First-principles data

DFT (r2SCAN) predicts that barium tetragermanate (BaGe4O9) (#150) has a formation energy of -2.10 eV/atom.

DFT (r2SCAN) gives Nb12O29 (C2/m) a formation energy of -2.88 eV/atom.